Calculated properties

| Compound | Symmetry | Case | Theory | net spin moment [μB/atom] | observed |
|---|---|---|---|---|---|
| D03 Fe₃Co | Fm3̄m | - | PBEsol | 2.26 | Fe3Co (phase not stated): saturation moment per atom 2.5 μB (approximate peak value of Fe-Co alloys near this composition) |
| Fe₂Ir | C2/m | (001) facet, 11.7 Å film | HSE06 | 2.44 | - |